DFT results

Crystal & Symmetry & Functional & Remark & Result \\
\hline
Na$_2$Li$_3$SbO$_5$ & No. 8 & AM05 & doubtful & hole eff. mass (directional harmonic avg.) 3.229 mₑ \\
SrFe$_2$O$_6$ & No. 162 & MGGAC & - & hole eff. mass (directional harmonic avg.) 1.516 mₑ; highest spin magnetic moment among all atomic sites 2.502 μ_B \\